Calculated properties

formula & symmetry & functional & remark & K/μ & vl [km/s] & shear-wave speed cs [km/s] & mean acoustic wave velocity [km/s] & θ_Debye [K] & minimum lattice thermal conductivity [W/(m·K)] \\
\hline
CaMgZn11 & C2/m, #12 & r2SCAN & metallic, and in good metals electrons carry most of the heat & 1.82 & 4.49 & 2.53 & 2.82 & 333 & 0.84 \\